Computed values

In experiments on PbS (Fm-3m), the cohesive energy is 574.2 kJ/mol, or 2.976 eV per atom (298 K). In experiments on PbS (cubic, Fm-3m), the density is 7.5 g/cm³.
Task: estimate the r2SCAN meta-GGA result for lead sulfide (No. 63).
Answer: density 7.44 g/cm³, energy above competing phases 21 meV/atom and cohesive energy 3.53 eV/atom

Q: What does r2SCAN+rVV10 give for sodium indate (No. 166)?
A: The hole mass in the heaviest direction is 11.55 mₑ, the holes' distance to the next band at their edge is 0.00 eV, the electrons' least distance to the next band, among the states near their edge is 3.88 eV and the holes' least distance to the next band, among the states near their edge is 0.00 eV.

Q: What does anisotropic Eliashberg theory in PBEsol give for AlMo2B (No. 194)?
A: The superconducting temperature by anisotropic Eliashberg theory is 0.2 K.

Q: What does r2SCAN meta-GGA give for C49 titanium disilicide (No. 63)?
A: The lowest plasma frequency of any direction is 2.30 eV, the highest plasma frequency of any direction is 3.77 eV, the root-mean-square Fermi velocity is 4.83 10⁵ m/s, the resistivity times mean free path is 23.0 10⁻¹⁶ Ω m², the resistivity times mean free path, along the best axis is 18.2 10⁻¹⁶ Ω m² and the resistivity times mean free path, along the worst axis is 41.5 10⁻¹⁶ Ω m².